DFT results

DD-PBE0 on HSE06 geometries gives interstitial Ta in α-Al2O3 (space group R-3c) (charge +2, spin 1/2, about Ci symmetry, nucleus: Al with 6 O at 1.77 to 2.22 Å, 2.33 Å from the atom with the most spin, mean of 2 alike) (remark: this charge is never the stable one; the isotropic part lacks core polarization) an isotropic hyperfine parameter a for ²⁷Al of -25.5 MHz and a ²⁷Al anisotropic hyperfine constant b (A∥ = a + 2b) of -0.69 MHz.
r2SCAN+rVV10 gives Zr(NMe2)4 adsorbed on β-Si3N4(0001) with 6.0 OH and 6.0 NH per nm² (adsorbed without dissociation, 0.67/nm²) (remark: not checked against measurements; the surface is metastable, as it has a lower form; at best metastable, as a reacted form is lower in r2SCAN+rVV10) an adsorption energy (negative if bound) of -1.08 eV.
PBEsol ΔSCF on HSE06 geometries gives a Si atom (bonded to 3 N at 1.73 to 2.10 Å and 1 Ga at 2.53 Å; 2.5 Å from the defect's centre; 1.7 Å into the amorphous Si3N4 from the interface at the metal face (0001) of Al0.25Ga0.75N) at a Ga dangling bond (backed by three N) (charge -1; 0.5 Å into the Al0.25Ga0.75N from the interface at the metal face (0001) of Al0.25Ga0.75N) in a stack of Si3N4 on the polar faces of Al0.25Ga0.75N (remark: atoms' shifts narrowly missed their lab check; one small model of the interface; the defect has rebonded away from its first site; the frozen core made Si's shifts 12% too large in test molecules) a Si 2p core-level shift with respect to the mean binding energy in the interior of a-Si₃N₄ without the defect of -0.85 eV, an initial-state (IS) core-level shift ΔE_IS of Si 2p, with the mean binding energy inside the defect-free amorphous Si₃N₄ taken as zero of -0.26 eV and a final-state contribution to the Si 2p core-level shift relative to the mean line inside defect-free amorphous Si₃N₄ of -0.59 eV.
HSE06 on r2SCAN+rVV10 geometries predicts that GaN with dual cation substitution by Zn (8.33%) and Ti (8.33%) in the layered-hexagonal (h-BN-type) phase, layers held planar (on a wurtzite-phase (0001) template at -2% epitaxial strain, single quasirandom Ga₄₀Zn₄Ti₄N₄₈ supercell) (remark: this method missed its lab check) has a calculated band gap (counting any defect levels) of 2.96 eV.
PBEsol ΔSCF on r2SCAN+rVV10 geometries predicts that a Si atom (in C5H16NSi, which has no bond to the surface; bonded to 3 C and N) of reacted SiMe3(NMe2) (turned into C5H16NSi (with H from the slab, with no bond to the surface)) on GaAs(100)-(2×2), ending in As dimers with one H each (surface coverage 0.78 nm⁻²) (remark: not checked against measurements; other products may be lower) has a Si 2p3/2 CLS (reference: Si bonded to N and 3 C in SiMe3(NMe2) vapor) of 1.11 eV.
r2SCAN+rVV10 gives the etch step CF4(g) → CF3 (near the surface, with no covalent bond to it) + F (on 1 Ga) (CF4 breaking its C-F bond) on bare (110) facet of GaP (surface unit cell of 1.25 nm²) an interatomic F-C distance in the activated complex (bond cleaved by the reaction) of 2.20 angstrom and a lower bound on the imaginary frequency of the transition state of 181 cm-1.
ωB97M-V/SMD//B3LYP-D4 predicts that the splitting of MoO₂(OH)-OMoO₂OH (model cluster for MoO₃) at its Mo–O bond by the HF₂⁻ anion together with the NH₄⁺ cation in aqueous medium (route starting with metal binding of the new group, in 1 M pre-associated etchant with 3 extra explicit solvent waters) (remark: this method missed its lab check; includes the metal's uptake of water; the metal may hold too few waters; forms with a further bridge, which can be much lower, were left out) has a G(reactant complex) − G(separated reactants) at 25 °C of 2.3 kJ/mol, a relative Gibbs energy ΔG of the intermediate (bond uncleaved, incoming non-water group bound to the metal, 25 °C, separated reactants as zero) of -29.5 kJ/mol and a relative free energy of the product complex (PC) at 25 °C, with the sum of the isolated reactants set to zero of -4.4 kJ/mol.
PBEsol on rescaled r2SCAN geometries predicts that an unsupported nanowire of diameter 0.48 nm with its axis along [110], made of tetragonal Al₃Zr (space group I4/mmm) (Strukturbericht D0₂₃, 6 atoms per translational repeat, stoichiometry Al₄Zr₂, at 300 K, longitudinal current) (remark: not checked against measurements) has a G_ball of 1.68 G₀, a ballistic conductance per unit cross-sectional area of 0.716 ×10¹⁵ S/m², a ballistic conductance per unit area relative to bulk of 1.65, an electrical conductivity normalized to the bulk value for the same constant relaxation time of 0.758 and a majority-spin fraction of the ballistic conductance of 31 %.
HSE06 predicts that the complex formed by a Mg-on-Hf substitution and a Ti-on-Hf substitution (Mg_{Hf}–Ti_{Hf}) in orthorhombic HfO₂ (space group Pca2₁) (lowest formation energy configuration for each q) (remark: not checked against measurements) has a relaxation volume ΔV_rel of the -2 charge state, Fermi energy at the valence band edge of -0.7 Å³, a relaxation volume in charge state -2 with the Fermi level at the conduction band minimum of -3.5 Å³, a strain derivative of the defect formation energy, dE_f/dε, for biaxial tension in the (001) plane, q = -2, E_F at the VBM of 41 meV/% and a formation energy change per unit tensile strain under [100] uniaxial stress, q = -2, E_F at the valence band maximum of 28 meV/%.
harmonic transition-state theory on optB88-vdW//rev-vdW-DF2 predicts that RuF₅* → RuF₄* + F* on Ru/Si-terminated RuSi(110) (CsCl-type) with 14.4 Si per nm² already adsorbed (0.97 nm² surface supercell) (remark: the same calculation in rev-vdW-DF2 missed its lab check on clean surfaces' barriers; an adsorbed state may be short-lived; it may split as it lands; no saddle was found on the path; may be too fast, as any rise to the separated fragments isn't counted; further bonds break past the saddle) has a log₁₀ of the forward rate constant k_f (s⁻¹) at 200 °C of 13.0, a log₁₀ of the forward rate constant k_f (s⁻¹) at 300 °C of 13.1 and a log₁₀ of the forward rate constant k_f (s⁻¹) at 400 °C of 13.1.
B3LYP-D4/C-PCM gives transition state 2 of the SiH₂(OH)-GeH₃ + NH₂O⁻ reaction in aqueous solution (Si–Ge scission, cluster model of SiGe) (3 further explicit waters, etchant at 1 mol/L, associative path; at this point: Si-Ge breaks) an interatomic distance r(Si-Ge) for the bond to the departing group of 2.981 angstrom and an imaginary frequency (absolute value) of 70 cm-1.
transition-state theory with Eckart tunneling on PW6B95-D3(BJ)//ωB97X-D3(BJ) gives O + Al(CH₃)₂Cl → OH + Al(CH₂)(CH₃)Cl (abstraction, gas phase) (remark: in ωB97M-V at 300 °C it's limited by collisions, so only an upper bound; overstated, as the saddle lies below the reactants; the pair may be trapped as a complex) a log10 k_HPL at 100 °C (k in cm³/molecule/s) of -9.2, a log10 k_HPL at 200 °C (k in cm³/molecule/s) of -9.2, a log10 k_HPL at 300 °C (k in cm³/molecule/s) of -9.1 and a log10 k_HPL at 400 °C (k in cm³/molecule/s) of -9.1.
PW6B95-D3(BJ)//ωB97X-D3(BJ) gives the gas-phase abstraction Sb(N(CH3)2)3 + CH3 → Sb(CH3NCH2)(N(CH3)2)2 + CH4 a Δ_rH(298 K) of -70.6 kJ/mol.
r2SCAN gives an O atom (bonded to 1 In, 1 Ga and 2 Zn; 2.50 Å from the defect) at an O vacancy with one H 3.7 Å away (charge -1; as H on metal; the missing O was bonded to 1 Ga and 3 Zn; the metals nearest to the vacant site are Ga at 1.3 Å, Ga at 1.7 Å, Zn at 2.3 Å, Zn at 3.3 Å and Zn at 3.4 Å) in amorphous In-Ga-Zn-O (In:Ga:Zn = 1:3:6) (remark: such values missed their lab check; a learned potential made the glass; metals trap two of the electrons, and in HSE06 such forms are almost never as stable as charge +1; the sign means little, as η is near 1) a ¹⁷O C_Q of -1.84 MHz and an EFG asymmetry parameter η of 0.98.
r2SCAN+rVV10 gives the reaction SiH4(g) + NH2* → NH(SiH3)* + H2(g) (exchange with a surface group; the two bonds swap partners) at a surface Al atom on AlN (101̄0) surface, otherwise clean (H* on an N next to the site, 1.23 nm² cell) (remark: not checked against measurements) an adsorption energy before reaction, E(adsorbed) − E(separated) of -0.67 eV.
HSE06 gives Rh on Li's site in ferroelectric LiTaO3 (space group R3c) (remark: less sure for a partly filled d or f shell; a charge may not be stable; the host's gap is unsure) a (2+/+) double donor level above the valence band of 3.78 eV, a (2+/+) double donor level below the conduction band of 1.65 eV, a (+/0) donor level above the valence band of 3.79 eV and a (+/0) donor level below the conduction band of 1.63 eV.
harmonic transition-state theory on RPBE//rev-vdW-DF2 gives the reaction Ru(C2H5)Cp(CO)2* → Ru(C2H4)Cp(CO)2* + H* on Ru(0001) precovered with 5.0 O per nm² (1.59 nm² surface supercell) (remark: may be too fast, as any rise to the separated fragments isn't counted; the reactant is unbound in this method, so this means little) a log₁₀ of the forward rate constant k_f (s⁻¹) at 200 °C of 0.5 and a log₁₀ of the forward rate constant k_f (s⁻¹) at 300 °C of 2.5.
B3LYP-D4/C-PCM predicts that the second activated complex formed as HF breaks the Si–N bond of Si(OH)₃–NH₂ (a cluster mimicking silicon nitride) in aqueous medium (4 further explicit waters, etchant at 1 mol/L, associative path; at this point: Si-N breaks) has an interatomic distance r(Si-N) for the bond to the departing group of 2.740 angstrom and an imaginary frequency (absolute value) of 94 cm-1.
r2SCAN+rVV10 gives the etch step (*Si)2(*SiBr)SiBr + H2O(g) → (*Si)2(*SiBr)Si(OH) + HBr(g) (H2O replacing Br) on (2×1) Si(100) with one bromine atom chemisorbed on each atom of the surface dimers (1.18 nm² supercell) a change in zero-point energy upon adsorption, before reaction of 0.05 eV and a zero-point vibrational energy (ZPVE) correction to the reaction energy, with reactants and products at infinite separation of -0.07 eV.
HSE06 on r2SCAN geometries gives an O atom (bonded to 2 In and 1 Ga; 3.24 Å from the defect) (the higher in coupling of 2 such) at an O vacancy (charge +2; the missing O was bonded to 1 In and 2 Ga; nearest metals In at 2.4 Å, Ga at 2.9 Å, In at 3.3 Å, Ga at 3.4 Å and Ga at 3.5 Å) in amorphous In-Ga mixed oxide with a molar In-to-Ga ratio of 1:1 (remark: such values missed their lab check; a learned potential made the glass; includes a lasting rearrangement of the glass) a ¹⁷O C_Q of 6.05 MHz.
r2SCAN gives diffusion of F along the Mo(110)–TiN(111) coincidence boundary, TiN being Ti-terminated (14:13 coincidence cell, rotation angle 0.8°, TiN strained by 0.2% and -2.7%) (remark: this method missed its lab check; an idealized interface) a segregation energy relative to the most stable site in bulk Mo (negative = favourable) of -3.04 eV.
LAK with a full core hole on r2SCAN geometries predicts that an O atom (neighbours Ga at 1.90 Å (which has 4 O), Ga at 1.93 Å (4 O), Zn at 2.04 Å (4 O), In at 2.33 Å (5 O); 3.16 Å from the defect) at an O vacancy (charge 0; the missing O was bonded to 2 In and 2 Zn; nearest metals In at 1.5 Å, Zn at 1.8 Å, Zn at 2.2 Å, Ga at 3.0 Å and In at 3.1 Å) in amorphous In-Ga-Zn-O (In:Ga:Zn = 1:1:4) (broadening = 1 eV, energy calibrated to expt. ZnO peak) (remark: not checked against measurements; a learned potential made the glass) has an O K-edge XAS peak cross-section (1st of 2 peaks) of 1.14 Mb and a cross section at the 2nd of 2 maxima in the O K-edge NEXAFS of 0.84 Mb.
r2SCAN+rVV10 gives the reaction Al-O + NH3 → Al-NH2 + H-O of one molecule with one Al-O bond in non-crystalline Al₂SiO₅ (for one 1.7 Å Al–O bond chosen for its low-energy transition state, attacked Al coordinated by 4 O, leaving O by 2 Al, Al–O–Al angle 126°) (remark: this method missed its lab check on reaction energies; a learned potential made the glass; other bonds change too; the search is unsure in glasses with a metal; the attacked bond doesn't fully break) a reaction energy ΔE referenced to the isolated molecule and the bare glass, negative if favorable of -0.96 eV.
LAK on r2SCAN geometries predicts that an H atom (of a hydroxyl; nearest O at 1.011 and 1.61 Å; its O has Ga at 1.89 Å (which has 4 O), Zn at 2.01 Å (4 O), Zn at 2.25 Å (4 O)) at interstitial H (charge +1; as a hydroxyl; nearest metals Ga at 2.3 Å, Zn at 2.4 Å, Zn at 2.5 Å, Ga at 2.7 Å and Ga at 2.8 Å) in amorphous Ga-Zn mixed oxide with a molar Ga-to-Zn ratio of 1:1 (remark: such values missed their lab check, which had only other elements; a learned potential made the glass) has a ²H quadrupole coupling constant C_Q of 0.164 MHz and an EFG asymmetry parameter η of 0.10.